formula, theory, remark, result
YF3(101)/Ge(111), r2SCAN+rVV10, -, work of interfacial separation 0.610 J/m^2; shortest interatomic distance across the interface 1.89 Å; interfacial dipole energy -0.687 eV
"ZrTe2(0001)/AlInN2(100) [wurtzite (11-20)], coincidence cell 3", r2SCAN+rVV10, -, shortest interatomic distance across the interface 3.04 Å; interfacial dipole energy 0.0411 eV
MoSe2(0001)/AgScO2(0001), r2SCAN+rVV10, -, work of interfacial separation 0.955 J/m^2; shortest interatomic distance across the interface 2.47 Å; interfacial dipole energy 0.323 eV
FePt(101)/BeO(0001)A, r2SCAN+rVV10, this method failed a lab check: work of separation, work of interfacial separation 1.83 J/m^2
I41/amd YPO4(100) on R-3m RbHoS2(0001), r2SCAN+rVV10 with HSE06 band edges, 4f levels left out, valence band offset ΔEv (positive if lower in RbHoS2) -6.27 eV; conduction band offset ΔEc (positive if lower in RbHoS2) -1.55 eV
Cu(111)/Li3As(0001), r2SCAN+rVV10, this method failed a lab check: work of separation, work of interfacial separation 1.02 J/m^2
P-3m1 Sb2Te(0001) on R3m GeTe(11-20), r2SCAN+rVV10, -, shortest interatomic distance across the interface 3.21 Å; interfacial dipole energy -0.166 eV
"F-43m ZnSe(110) on Fd-3m Si(100), fit 4", r2SCAN+rVV10, -, work of interfacial separation 1.20 J/m^2; shortest interatomic distance across the interface 2.34 Å; interfacial dipole energy -0.301 eV
rhombohedral GeTe(11-20)/MoSe2(0001), r2SCAN+rVV10, -, work of interfacial separation 0.292 J/m^2; shortest interatomic distance across the interface 3.54 Å; interfacial dipole energy -0.0488 eV
TiC(100)/Ta2GaC(0001), r2SCAN+rVV10, -, work of interfacial separation 4.41 J/m^2; shortest interatomic distance across the interface 2.21 Å; work function of TiC minus that of Ta2GaC -0.447 eV
rhombohedral MoS2(0001)/SnTe(100), r2SCAN+rVV10, -, work of interfacial separation 0.376 J/m^2; shortest interatomic distance across the interface 3.50 Å; interfacial dipole energy 0.363 eV
β-Al0.75Ga1.25O3/β-Al1.25In0.5Ga0.25O3 on β-Ga2O3(001), a dielectric-dependent hybrid with spin–orbit coupling, -, conduction band offset ΔEc (positive if lower in β-Al0.75Ga1.25O3) -0.150 eV; calculated Eg(β-Al0.75Ga1.25O3) 5.71 eV; calculated Eg(β-Al1.25In0.5Ga0.25O3) 5.60 eV
PtSSe/PtTeS heterobilayer, r2SCAN+rVV10, -, binding energy per unit area 15.7 meV/Å²; interlayer distance d 3.32 Å; interface dipole potential step -0.294 eV
"C2/c Pd5B2(201) on Fm-3m Cu(100), fit 3", r2SCAN+rVV10, -, work of interfacial separation 3.29 J/m^2; shortest interatomic distance across the interface 2.08 Å; work function of Pd5B2 minus that of Cu 0.245 eV
Ca(OH)2/PbI2 heterobilayer, r2SCAN+rVV10 with HSE06 band edges, -, conduction band offset ΔEc (positive if lower in PbI2) 3.28 eV
LaBr3(10-10)/tetragonal BaTiO3(210), r2SCAN+rVV10, -, work of interfacial separation 0.932 J/m^2; shortest interatomic distance across the interface 2.25 Å; interfacial dipole energy 3.31 eV
InAs(100) contacted by NiGa, r2SCAN with HSE06 band edges, this method failed a lab check: a barrier's change between two contacts on one III–V crystal; this method failed a lab check: a barrier's change between two nitrides or other such compounds on Si or Ge, n-type Schottky barrier height -0.122 eV; p-type Schottky barrier height 0.372 eV
Pm-3m KMgF3(100) on I4/mmm Sr2ZnN2(001), r2SCAN+rVV10, -, work of interfacial separation 1.93 J/m^2; shortest interatomic distance across the interface 2.12 Å; interfacial dipole energy 1.38 eV
"Au(110)/Li2AgSb(110), coincidence cell 3", r2SCAN+rVV10, -, shortest interatomic distance across the interface 2.49 Å; interfacial dipole energy 1.02 eV
TiSi2(111) [Fddd]/monoclinic Al2O3(100), r2SCAN+rVV10, this method failed a lab check: work of separation, work of interfacial separation 0.356 J/m^2
amorphous Hf0.8B0.2O1.9 on GaN, r2SCAN, a learned potential made the glass, mass density of the insulator 7.80 g cm⁻³; insulator's high-frequency relative permittivity ε∞ 3.77
Re(0001)/NdSF(001), r2SCAN+rVV10, -, shortest interatomic distance across the interface 2.41 Å; interfacial dipole energy 0.356 eV
Cr3C2(001)/Ta2C(0001), r2SCAN+rVV10, -, work of interfacial separation 5.46 J/m^2; shortest interatomic distance across the interface 2.40 Å; work function of Cr3C2 minus that of Ta2C -0.166 eV
Cu2SiS3(010)/rhombohedral LaAlO3(11-20), r2SCAN+rVV10, -, work of interfacial separation 1.56 J/m^2; shortest interatomic distance across the interface 1.68 Å; interfacial dipole energy 2.18 eV